When a hydrogen interstitial in monoclinic ordered CsSe0.5S0.5 (P2_1/c) is calculated with r2SCAN+rVV10, against HSE06's band edges, the energy separation between the deepest defect level and the nearest band edge is 1.16 eV, the donor ionisation energy (E_C − E_D) is 1.91 eV and the acceptor ionization energy is 1.16 eV.

We ran r2SCAN+rVV10, against HSE06's band edges on a hydrogen interstitial in tetragonal ordered Mg0.4Cd0.6Se (I-4m2) and found that its energy separation between the deepest defect level and the nearest band edge is 0.60 eV, its donor ionisation energy (E_C − E_D) is 0.60 eV, its acceptor ionization energy is 1.66 eV and its H⁺ interstitial formation energy at the valence band edge is 0.46 eV.

We ran r2SCAN, against HSE06's band edges on a gold interstitial in tetragonal MgZnSiO4 (P4_122) and found that its energy separation between the deepest defect level and the nearest band edge is 0.98 eV.

We ran a hydrogen-like model (on r2SCAN+rVV10's band mass) on a hydrogen interstitial in orthorhombic ordered HgSe0.25S0.75 (Pmn2_1) (remark: a hydrogen-like estimate) and found that its energy separation between the deepest defect level and the nearest band edge is 0.00 eV and its donor ionisation energy (E_C − E_D) is 0.00 eV.

We ran r2SCAN, against HSE06's band edges on a substitutional lead impurity at the bismuth site in monoclinic CaBi2O4 (C2/c) and found that its energy separation between the deepest defect level and the nearest band edge is 1.00 eV, its acceptor ionization energy is 1.00 eV and its classical carrier capture barrier ΔE_b is 1.12 eV.

When a hydrogen interstitial in 2H-MoSe2 (P6_3/mmc) is calculated with r2SCAN+rVV10, against HSE06's band edges, the energy separation between the deepest defect level and the nearest band edge is 0.49 eV, the donor ionisation energy (E_C − E_D) is 0.49 eV and the H⁺ interstitial formation energy at the valence band edge is 0.96 eV.

When a hydrogen interstitial in monoclinic Cu2SiSe3 (P2_1/c) is calculated with r2SCAN+rVV10, against HSE06's band edges, the energy separation between the deepest defect level and the nearest band edge is 0.68 eV, the donor ionisation energy (E_C − E_D) is 1.23 eV and the acceptor ionization energy is 0.68 eV.

We ran r2SCAN, against HSE06's band edges on N vacancy in Mg3AsN (R-3c) and found that its energy separation between the deepest defect level and the nearest band edge is 0.31 eV.

When a substitutional calcium impurity at the dysprosium site in bixbyite Dy2O3 is calculated with r2SCAN, against HSE06's band edges (remark: 4f levels left out), the energy separation between the deepest defect level and the nearest band edge is 0.98 eV and the acceptor ionization energy is 0.98 eV.

When a substitutional antimony impurity at the tellurium site in hexagonal BeTe (P6_3mc) is calculated with r2SCAN+rVV10, against HSE06's band edges, the energy separation between the deepest defect level and the nearest band edge is 0.57 eV, the acceptor ionization energy is 0.57 eV, the classical carrier capture barrier ΔE_b is 4.26 eV and the acceptor-related photoluminescence band maximum ħω_max is 2.06 eV.

We ran r2SCAN, against HSE06's band edges on a substitutional silicon impurity at the nitrogen site in monoclinic BaBiO2(NO3) (Cm) and found that its energy separation between the deepest defect level and the nearest band edge is 0.89 eV and its dopant acceptor level above the VBM is 0.89 eV.

When a substitutional fluorine impurity at the oxygen site in orthorhombic N2O3 (P2_12_12_1) is calculated with r2SCAN+rVV10, against HSE06's band edges (remark: relaxed again to a volume 13% smaller than its try's), the energy separation between the deepest defect level and the nearest band edge is 0.77 eV, the dopant donor ionisation energy from the conduction-band edge is 1.96 eV and the acceptor ionization energy is 2.20 eV.